{"formula": "Pd", "sg": "Fm3̄m", "case": "-1.5% equibiaxial strain in (111)", "xc": "PBEsol+DMFT", "long-time d-shell moment in the paramagnet (maximum over sites) [Bohr magnetons]": 0.136, "largest unscreened (instantaneous) d-shell local moment [Bohr magnetons]": 0.741, "quasiparticle mass renormalization": 1.294}
{"formula": "CuLiS₄Sc₂", "sg": "I4̄2m", "xc": "LDA", "E_f [eV atom⁻¹]": -1.47}
{"formula": "GeHgO₃", "sg": "R3̄c", "xc": "PBE0", "calculated Eg [eV]": 2.41}
{"formula": "CaMg₃Se₄", "sg": "Cm", "case": "1 GPa", "xc": "TM", "cell volume per atom [A^3/atom]": 25.4}
{"formula": "BiCl₆Ga", "sg": "P312", "xc": "SevenNet-0+D3(BJ) (machine-learned potential)", "E_f [eV atom⁻¹]": -1.18}
{"formula": "KAcTe2", "sg": "P63/mmc", "xc": "DD-PBE0", "calculated smallest valence-to-conduction band gap at the same k-point [eV]": 3.238}
{"formula": "Mg3Pb2HgS6", "sg": "P3m1", "xc": "r2SCAN", "remark": "without LO-TO splitting", "highest optical phonon frequency at Γ [cm^-1]": 360}
{"formula": "AlO₆RuSr₂", "sg": "Fm3̄m", "case": "+1% equibiaxial strain in (001)", "xc": "r2SCAN", "remark": "not the ground state", "cell volume per atom [A^3/atom]": 11.6}
{"formula": "In₃SbSe₂", "sg": "Immm", "case": "0.5 GPa", "xc": "MS0", "DOS within ~0.2 eV of EF [states/eV per atom]": 0.281}
{"formula": "CGeSn₂", "sg": "P6₃mc", "xc": "HSEsol", "DOS within ~0.2 eV of EF [states/eV per atom]": 0.125}
{"formula": "C₃OZr₄", "sg": "Cmmm", "xc": "HSE06", "E_f [eV atom⁻¹]": -1.51}
{"formula": "As₄Ga₅Sb", "sg": "Imm2", "case": "at the lattice parameters of Al₅As₄Sb", "xc": "HISS", "calculated Eg [eV]": 1.27}